DFT results

We ran r2SCAN molecular dynamics on the recoil ejection of F from the surface of clean Al(100) surface after addition of 6.3 F/nm² (single recoil event of 8.199 eV, outermost F knocked outward at 0° to the surface normal, 1 F-Al bond to the substrate, 1.27 nm² supercell at 0 K) and found that its magnetic moment within the F's atomic spheres (at 6.16 fs) is 0.00 μB, its magnetic moment within the F's atomic spheres (at 13.51 fs) is 0.00 μB, its magnetic moment within the F's atomic spheres (at 21.03 fs) is 0.00 μB, its magnetic moment within the F's atomic spheres (at 32.28 fs) is 0.40 μB, its magnetic moment within the F's atomic spheres (at 45.99 fs) is 0.47 μB and its magnetic moment within the F's atomic spheres (at 58.79 fs) is 0.50 μB.